Simulation summary

| compound | space group | case | theory | result |
|---|---|---|---|---|
| KLaZrNbO6 | #216 | at 2.5 GPa | GGA-PBEsol | mean atomic volume 13.2 Å^3/atom |
| Ge9Si | #160 | (0001) in-plane biaxial strain of -3.6%, no out-of-plane cell relaxation | GGA-PBEsol | strain energy 36.40 meV atom⁻¹; average in-plane stress (tensile positive) -7.863 GPa |